First-principles data

With ωB97M-V/SMD//B3LYP-D4, we obtain for the fifth transition state in the aqueous cleavage of the Ti-O bond of Ti(OH)3-OSi(OH)3 (a cluster model of a silicate of Ti) by H2O2 (keeping its O-O bond) (3 further explicit waters, etchant at 1 mol/L, a path on which the metal first binds the new group; at this point: Ti-O breaks) a Wiberg bond index of the Ti–O bond to the leaving group of 0.13, an IAO atomic charge at the Ti centre of 1.46 e and an IAO charge on the leaving O of -0.89 e. With ωB97M-V/SMD//B3LYP-D4, we obtain for the first intermediate in the aqueous cleavage of the Ti-O bond of Ti(OH)₃-OTi(OH)₃ (a cluster model of TiO₂) by H₂O₂ (keeping its O-O bond) (3 further explicit waters, etchant at 1 mol/L, a path on which the metal first binds the new group; at this point: with the bond whole and a new group other than water on the metal) a Wiberg bond index of the Ti–O bond to the leaving group of 1.17.